Calculated properties

formula; space group; system; theory; result
Na3B3O5(OH)2; Pnma; at 300 K; r²SCAN; "lattice thermal conductivity within one 100 nm grain (a) 2.3 W/(m K); lattice thermal conductivity within one 100 nm grain (b) 2.0 W/(m K); lattice thermal conductivity within one 100 nm grain (c) 1.5 W/(m K)"
Sm₂Co(SO₄)₂(TeO₃)₂; #2; at 300 K; r²SCAN+U; "lattice thermal conductivity within one 100 nm grain (a) 2.3 W/(m K); lattice thermal conductivity within one 100 nm grain (b) 1.5 W/(m K); lattice thermal conductivity within one 100 nm grain (c) 1.5 W/(m K)"
RbMo(SO₄)₂; #147; at 300 K; r²SCAN+U; "lattice thermal conductivity within one 100 nm grain (a) 1.6 W/(m K); lattice thermal conductivity within one 100 nm grain (b) 1.6 W/(m K)"
quartz-type GaPO₄; -; at 300 K; r²SCAN; "lattice thermal conductivity within one 100 nm grain (a) 2.7 W/(m K); lattice thermal conductivity within one 100 nm grain (b) 2.7 W/(m K); lattice thermal conductivity within one 100 nm grain (c) 4.7 W/(m K)"
Tb₂Co(SO₄)₂(TeO₃)₂; #2; at 300 K; r²SCAN+U; "lattice thermal conductivity within one 100 nm grain (a) 2.3 W/(m K); lattice thermal conductivity within one 100 nm grain (b) 1.5 W/(m K); lattice thermal conductivity within one 100 nm grain (c) 1.5 W/(m K)"
CsNp(PO4)2; P-3; at 300 K; r²SCAN; "lattice thermal conductivity within one 100 nm grain (a) 1.4 W/(m K); lattice thermal conductivity within one 100 nm grain (b) 1.4 W/(m K)"
Ba₃Rh(CN)₃; #176; at 300 K; r²SCAN; "lattice thermal conductivity within one 100 nm grain (a) 1.1 W/(m K); lattice thermal conductivity within one 100 nm grain (b) 1.1 W/(m K); lattice thermal conductivity within one 100 nm grain (c) 2.5 W/(m K)"
K₂PdC₂; #164; at 300 K; r²SCAN; "lattice thermal conductivity within one 100 nm grain (a) 1.7 W/(m K); lattice thermal conductivity within one 100 nm grain (b) 1.7 W/(m K); lattice thermal conductivity within one 100 nm grain (c) 15 W/(m K)"
Mn(SO₄)₂; #12; at 300 K; r²SCAN+U+rVV10; "lattice thermal conductivity within one 100 nm grain (a) 1.3 W/(m K); lattice thermal conductivity within one 100 nm grain (b) 0.66 W/(m K); lattice thermal conductivity within one 100 nm grain (c) 12 W/(m K)"
SbB₃O₆; #5; at 300 K; r²SCAN; "lattice thermal conductivity within one 100 nm grain (a) 7.7 W/(m K); lattice thermal conductivity within one 100 nm grain (b) 3.3 W/(m K); lattice thermal conductivity within one 100 nm grain (c) 3.5 W/(m K)"
UB₂O₆; #15; at 300 K; r²SCAN+rVV10; "lattice thermal conductivity within one 100 nm grain (a) 3.8 W/(m K); lattice thermal conductivity within one 100 nm grain (b) 9.1 W/(m K); lattice thermal conductivity within one 100 nm grain (c) 1.9 W/(m K)"
BaSb₂B₂O₇; #155; at 300 K; r²SCAN; "lattice thermal conductivity within one 100 nm grain (a) 1.8 W/(m K); lattice thermal conductivity within one 100 nm grain (b) 1.8 W/(m K); lattice thermal conductivity within one 100 nm grain (c) 0.94 W/(m K)"
GaAsO₄; #20; at 600 K; r²SCAN; "lattice thermal conductivity within one 100 nm grain (a) 2.2 W/(m K); lattice thermal conductivity within one 100 nm grain (b) 2.2 W/(m K); lattice thermal conductivity within one 100 nm grain (c) 3.6 W/(m K)"
Ce₂(CN₂)N₂; #164; at 300 K; r²SCAN; "lattice thermal conductivity within one 100 nm grain (a) 8.7 W/(m K); lattice thermal conductivity within one 100 nm grain (b) 8.7 W/(m K); lattice thermal conductivity within one 100 nm grain (c) 3.0 W/(m K)"
Ba₂SrB₆O₁₂; #167; at 300 K; r²SCAN; "lattice thermal conductivity within one 100 nm grain (a) 1.7 W/(m K); lattice thermal conductivity within one 100 nm grain (b) 1.7 W/(m K); lattice thermal conductivity within one 100 nm grain (c) 1.4 W/(m K)"
KBe₂B₃O₇; #15; at 300 K; r²SCAN; "lattice thermal conductivity within one 100 nm grain (a) 4.8 W/(m K); lattice thermal conductivity within one 100 nm grain (b) 4.3 W/(m K); lattice thermal conductivity within one 100 nm grain (c) 2.3 W/(m K)"